First-principles data

ordered W0.5Mo0.5GeSi in P1; GGA-PBE; mean atomic volume 14.5 Å3/atom
AgO4I in I-42m, selenium dopant on an iodine site, on 1 of 4 sublattice sites; r2SCAN+rVV10 (remark: doubtful); total spin magnetic moment of the cell 1 μ_B; highest spin magnetic moment among all atomic sites 0.175 μ_B